Crystal & Case & Method & Remark & Initial-state chemical shift of the O 1s binding energy from its mean in the defect-free film [eV] & Initial-state oxygen 1s core-electron binding energy minus that of the same atom without the defect [eV] \\
\hline
low-density amorphous structure of InGaZnO4 at 5.24 grams per cubic centimetre & O atom (bonded to 2 In and 1 Ga; to 1 In, 1 Ga and 1 Zn without the defect; 3.64 Å from the defect) at interstitial H (charge -1; as a hydroxyl; nearest metals Zn at 2.5 Å, Ga at 2.7 Å, In at 2.9 Å, Ga at 3.3 Å and Ga at 3.6 Å) & r2SCAN & not checked against measurements; a learned potential made the glass; metals trap two of the electrons, and in HSE06 such forms are almost never as stable as charge +1; includes a lasting rearrangement of the glass; without the cell's charged background, about 0.2 eV higher per unit of positive charge; with the core hole its sign may differ & -0.35 & -0.35 \\
a-InGaZnO (In:Ga:Zn = 1:1:2) & O atom (bonded to 3 In and 1 Ga; 3.52 Å from the defect) at an O vacancy (charge +2; the missing O was bonded to 3 In and 1 Zn; nearest metals In at 2.1 Å, In at 2.2 Å, Zn at 2.4 Å, In at 2.8 Å and Zn at 3.5 Å) & r2SCAN & not checked against measurements; a learned potential made the glass; includes a lasting rearrangement of the glass; without the cell's charged background, about 0.2 eV higher per unit of positive charge; with the core hole its sign may differ & 0.82 & 0.11 \\
amorphous-phase In2O3 & O atom (bonded to 3 In; 2.83 Å from the defect) (the lower in shift of 2 such) at interstitial H (charge +1; as a hydroxyl; nearest metals In at 2.7 Å, In at 2.8 Å, In at 3.1 Å, In at 3.2 Å and In at 3.2 Å) & r2SCAN & not checked against measurements; a learned potential made the glass; includes a lasting rearrangement of the glass; without the cell's charged background, about 0.2 eV higher per unit of positive charge; with the core hole its sign may differ & -0.42 & 0.13 \\
non-crystalline In-Ga oxide of metal composition In:Ga = 1:5 & O atom (bonded to 1 In and 2 Ga; 2.95 Å from the defect) at an O vacancy (charge +2; the missing O was bonded to 3 Ga; nearest metals Ga at 2.0 Å, Ga at 2.2 Å, Ga at 2.3 Å, Ga at 3.2 Å and Ga at 3.9 Å) & r2SCAN & not checked against measurements; a learned potential made the glass; without the cell's charged background, about 0.2 eV higher per unit of positive charge; with the core hole its sign may differ & 0.42 & 0.51 \\
a-InGaZnO (In:Ga:Zn = 2:1:1) & O atom (bonded to 3 In; 3.00 Å from the defect) at an O vacancy (charge +2; the missing O was bonded to 2 In, 1 Ga and 1 Zn; nearest metals In at 2.1 Å, Zn at 2.4 Å, Ga at 2.4 Å, In at 2.7 Å and In at 3.5 Å) & r2SCAN & not checked against measurements; a learned potential made the glass; the structure isn't a minimum in HSE06; without the cell's charged background, about 0.2 eV higher per unit of positive charge; with the core hole its sign may differ & -0.33 & 0.10 \\
a-InGaZnO (In:Ga:Zn = 2:2:1) & O atom (bonded to 3 In; 3.07 Å from the defect) at interstitial H (charge +1; as a hydroxyl; nearest metals Ga at 2.4 Å, In at 2.6 Å, In at 2.7 Å, In at 3.0 Å and Ga at 3.3 Å) & r2SCAN & not checked against measurements; a learned potential made the glass; includes a lasting rearrangement of the glass; without the cell's charged background, about 0.2 eV higher per unit of positive charge; with the core hole its sign may differ & -0.02 & 0.03 \\